Calculated properties

According to RPBE//rev-vdW-DF2, adsorbed SiHF on Ru(0001) (remark: the same calculation in rev-vdW-DF2 missed its lab check; a bond is so stretched that an adsorbate may be little more than its pieces; some starts fell apart, so it may be short-lived) has a ΔEf (vs. HF(g), SiH₄(g), H₂(g)) of -2.53 eV.

According to r²SCAN, an interstitially incorporated O₂ molecule in underdense amorphous InGaZnO₄ (density 5.24 g cm⁻³) (EF = E_CBM, with respect to O₂(g), site bordering a void, geometry at charge 0: spin-triplet O₂, both O atoms without metal bonds) (remark: a learned potential made the glass; not checked against measurements, and a related check on crystals missed; without dispersion; one site in one model) has a charged-state formation energy (q = 0) of -0.20 eV.

At the optB88-vdW//rev-vdW-DF2 level, MoO(PhMe) adsorbed on Mo(110) (remark: the same calculation in rev-vdW-DF2 missed its lab check) shows an E_f (vs. Mo(s), CH₄(g), H₂O(g), H₂(g)) of 3.76 eV.